1. TaTiW2 (space group Pm-3m): PET-OMat-S (machine-learned potential) polycrystalline transverse sound velocity 1.525 km/s, θ_D^el 202.0 K
2. Ti2Fe3Al (space group P4/mmm): PET-OMat-S (machine-learned potential) (remark: without LO-TO splitting) highest-frequency Γ mode without LO–TO splitting 364 cm^-1